Simulation summary

Formula & Space group & System & Theory & Remark & Result \\
\hline
BBB adsorbed on Ni-terminated δ-Ni$_2$Si(100) (axes b < a < c) & - & - & rev-vdW-DF2 & - & net Bader charge on the adsorbate -0.83 e; work function change on adsorption (one adsorbate per 1.05 nm²) 0.12 eV; highest harmonic wavenumber of the adsorbate 1134 cm-1 \\
gaseous IrF3(OH) & - & name: trifluoro(hydroxo)iridium & ωB97M-V//ωB97X-D3(BJ) & not checked against measurements; a ground state's spin is unsure & adiabatic ionization energy 11.27 eV \\
ordered In$_{0.125}$Al$_{0.875}$N & Cm & Zn at an interstitial site, ordered alloy & HSE06 & a further charge may be stable; a lower state may be missing; this method missed its lab check & highest stable charge 2 e; lowest stable charge 0.00 e \\
Al(CH3)2Cp adsorbed on Al-terminated RuAl(100) & - & - & rev-vdW-DF2 & this method missed its lab check on binding energies & harmonic free energy of adsorption at 10 Pa (200 °C) -0.13 eV; harmonic free energy of adsorption at 10 Pa (300 °C) 0.19 eV; harmonic free energy of adsorption at 10 Pa (400 °C) 0.50 eV \\
(0001)-oriented β-Si$_3$N$_4$ with surface concentrations of 6.0 × 10¹⁴ NH$_2$/cm² and 6.0 × 10¹⁴ NH/cm² & - & Cl atom (in Cl4H5HfN3Ta; bonded to Ta; Cl-Ta 2.42 Å; one of 3 alike) of the adsorbed product of the step Hf-N-H* + TaCl5 → Hf-N-TaCl4* + HCl (earlier: HfCl4 binds at N-H and loses Cl as HCl, then NH3 replaces the grafted group's Cl with NH2, releasing HCl (three times)), areal coverage of 0.67 per square nanometer & HSE06 ΔSCF on r²SCAN+rVV10 geometries & not checked against measurements; the product may have lower forms & core-level Cl 2p3/2 binding-energy shift (relative to Cl bonded to Ta in gaseous TaCl5, the mean over its unlike such atoms) -4.03 eV \\
alpha-quartz SiO$_2$ & - & S-for-O substitution next to a vacancy on the O sublattice, spin-polarized, total moment 1 μB at charge state -1 and 0 μB at charge state -2, not the lowest-energy structure but a metastable one at charge state -2 & HISS & the same atoms are lower as another defect; such values missed their lab check & emission width at 0 K (hole capture at charge -2) 0.69 eV \\
sinoite (Si$_2$ON$_2$) & - & Pd-for-Si substitution & r²SCAN with HSE06 band edges & - & zero phonon line (hole capture at charge -2) 3.85 eV; relaxation energy (hole capture at charge -2) 0.77 eV; mean phonon energy (hole capture at charge -2) 82 meV; lower bound on the Huang Rhys factor (hole capture at charge -2) 9.3; classical barrier to nonradiative capture (hole capture at charge -2) 3.12 eV; emission width at 300 K (hole capture at charge -2) 0.62 eV \\
wurtzite GaN with La on 8.33% of the cation sites & - & (0001) film at -3% biaxial strain, one quasi-random Ga44La4N48 cell & r²SCAN+rVV10 & not checked against measurements & longitudinal sound speed along c at open circuit 7.71 km/s \\